First-principles data

ordered Mg0.5Zn0.5H2O2 (space group P2/m), two-dimensional structure, 2 layers | MACE-MPA-0+D3(BJ) (machine-learned potential) | cleavage energy: 0.39 J/m²
zinc-blende ZnS, neutral Zn vacancy (V_{Zn}), 32-atom cell, S-rich | PBE (remark: doubtful: it includes the strain energy of another functional's geometry) | defect formation energy: 2.24 eV
rock-salt ZnO (space group Fm-3m), (110) surface, 4.5 Å film | PET-MAD-S 1.6 (machine-learned potential) | surface energy: 1.93 J/m²
bismuth(III) bromide (BiBr3) (space group C2/m) | PBE+D3(BJ) | GH: 5.30 GPa | Hill-averaged Young's modulus: 13.64 GPa | Poisson's ratio νH in the Hill approximation: 0.287
Cd3MnTe4 (space group Pmm2), substitutional Bi on the Te site (Bi_{Te}) (next to 3 Cd and 1 Mn), 1 in 16 | r2SCAN | unit-cell edge length a: 4.587 Å | lattice constant b: 9.170 Å | cell length c: 6.534 Å | mean distance between the dopant and its 4 nearest neighbours: 2.843 Å | atomic volume change ΔΩ/Ω0: 0.261 %
BiSb3Se2Te4, substitutional Ti on the Sb site (Ti_{Sb}) (site 2 of 3) in a sheet, 1 in 6 | PBEsol (remark: doubtful) | WF: 4.32 eV
WMoO6 (space group P4/n), H substituting for O (next to 1 Mo), 1 in 24 | PBE (remark: doubtful: the cells may differ in a second way, such as a distortion that only some of them made, so their differences needn't come from the stated change) | theoretical width of the largest electronic gap close to EF: 0.265 eV | theoretical electronic gap between occupied and empty levels: 0.000 eV
Ta2C (space group Pbcn), (001) surface, 10.7 Å film | PBEsol | WF: 3.62 eV